Q: What does PET-MAD-S 1.6+D3(BJ) (machine-learned potential) give for Rb2Li2ZrS4 (C222) (remark: without LO-TO splitting)?
A: The ω_max(Γ) is 464 cm^-1.

Q: What does PET-OMat-S (machine-learned potential) give for HfMnRhCu (#111) (remark: without LO-TO splitting)?
A: The ω_max(Γ) is 227 cm^-1.